DFT results

When NbW3Mo (Fmm2) is calculated with r2SCAN, the computed VBM–CBM gap is 0.00 eV. When a Cu_Zn center (3-fold site) in Sr2PdZn5 (P2_1/m, No. 11) (sublattice concentration 1/20) is calculated with HSE06, the substitution energy is 0.40 eV. When a neutral V_H center (site 3 of 3) in MnC6N6H8O2 (C2/m, No. 12) (periodic cell with 46 atoms) is calculated with HSE06, the computed width of the largest electronic gap close to EF is 3.599 eV, the computed energy gap between occupied and unoccupied states is 3.599 eV, the total spin magnetic moment of the cell is 11 μB and the largest local magnetic moment (spin contribution) is 4.586 μB. When ordered Ta0.5Nb1.5C (Pmc2_1, No. 26) is calculated with LAK, the density of electronic states g(E) within roughly 0.4 eV on either side of the Fermi level is 0.274 states/eV per atom. When the (010) facet of alpha-La2WO6 (8.8-Å-thick slab) is calculated with r2SCAN, the computed minimum direct band gap is 3.502 eV. We ran r²SCAN+SOC on a Ge_Si center in Ni6BSi2 (P31m, No. 157) (sublattice concentration 1/6) and found that its substitution energy is 0.87 eV. When the (11-20) surface of BaVRuO6 (P312) (7.7 Å film) is calculated with r²SCAN+D3(BJ)-ATM (remark: not the ground state), the ionization potential is 5.29 eV. When the (0001) surface of CdSb2 (P-3m1) (21.9 Å film) is calculated with r2SCAN, the mean nearest-neighbor separation is 2.954 angstrom, the slab thickness between the outermost nuclei is 19.75 angstrom and the minimum atomic pair distance r_min is 2.841 angstrom. When a neutral V_W center (next to 3 Ti and 11 W) in TiW6 (R-3m, No. 166) (periodic cell with 28 atoms) is calculated with HISS, the density of electronic states g(E) within roughly 0.4 eV on either side of the Fermi level is 0.480 states/eV per atom. When a neutral V_As center in TlAsSe3 (P2_1, No. 4) (periodic cell with 40 atoms) is calculated with HSE06, the computed width of the largest electronic gap close to EF is 1.555 eV and the computed energy gap between occupied and unoccupied states is 0.000 eV. We ran PBEsol on a neutral N_i center in ordered W0.5Mo4.5Ge3 (C2, No. 5) (periodic cell with 32 atoms) and found that its density of electronic states g(E) within roughly 0.4 eV on either side of the Fermi level is 0.698 states/eV per atom. When VCr3Fe5 (Imm2, No. 44) is calculated with MACE-MPA-0 (machine-learned potential), the polycrystalline shear wave velocity is 3.403 km s⁻¹ and the elastic-constant Debye temperature TD is 494.9 K. When Bi3SbTe6 (P21/m) is calculated with MACE-MPA-0 (machine-learned potential), the V/N is 37.2 Å3/atom. We ran HSE06 on the (100) surface of Ni3GeSe4 (I-42m) (13.4 Å film) (remark: doubtful: it includes the strain energy of another functional's geometry) and found that its surface energy γ is 0.46 J/m^2. We ran r²SCAN+SOC on LaYCu2S2Te2 (Pc) and found that its directionally averaged hole effective mass (harmonic mean) is 0.361 m0 and its energy of mixing ΔE_mix (reference states: YCuSTe and LaCuSTe, both in space group P21/c) is 7.189 meV atom⁻¹. We ran r²SCAN+rVV10 on an I_Cl center (next to 1 Mn) in Rb2MnCl4 (I4/mmm, No. 139) (sublattice concentration 1/16) and found that its total spin magnetic moment of the cell is 0.000 μB and its largest local magnetic moment (spin contribution) is 4.534 μB.